Computed values

trigonal Ti14Nb5O4N17 in P3m1 was studied in r²SCAN, where its ρ equals 5.88 g/cc, its energy above the convex hull of competing phases equals 45 meV atom⁻¹, its cohesive energy (E_coh) equals 6.72 eV per atom and its D(EF) equals 0.40 per eV per atom.
orthorhombic V2Mo3O12 in Pca2_1 was studied in r2SCAN+U, where its ρ equals 3.46 g/cc and its energy above the convex hull of competing phases equals 33 meV atom⁻¹.
Within r2SCAN+rVV10, Sc2Sn3Br12 in P21/m is found to have a ρ of 4.29 g/cc, an energy above the convex hull of competing phases of 35 meV atom⁻¹ and a cohesive energy (E_coh) of 3.48 eV per atom.
rhombohedral Hf3Cd2N2 in R-3m was studied in r²SCAN, where its ρ equals 11.82 g/cc, its energy above the convex hull of competing phases equals 59 meV atom⁻¹, its cohesive energy (E_coh) equals 5.49 eV per atom and its D(EF) equals 0.43 per eV per atom.
Within r²SCAN, cubic Ca6Cu23 in Fm-3m is found to have a ρ of 6.34 g/cc, an energy above the convex hull of competing phases of 44 meV atom⁻¹, a cohesive energy (E_coh) of 3.59 eV per atom and a D(EF) of 0.36 per eV per atom.
hexagonal NbMoNi6 in P-6m2 was studied in r²SCAN, where its ρ equals 9.53 g/cc, its energy above the convex hull of competing phases equals 39 meV atom⁻¹, its cohesive energy (E_coh) equals 5.11 eV per atom and its D(EF) equals 0.67 per eV per atom.
Within r²SCAN, orthorhombic BeAl4As4Te in Imm2 is found to have a ρ of 3.96 g/cc, an energy above the convex hull of competing phases of 18 meV atom⁻¹ and a cohesive energy (E_coh) of 3.77 eV per atom.
tetragonal Hf2RuPb in P4/nmm was studied in r²SCAN, where its ρ equals 12.81 g/cc, its energy above the convex hull of competing phases equals 144 meV atom⁻¹, its cohesive energy (E_coh) equals 5.80 eV per atom and its D(EF) equals 0.52 per eV per atom.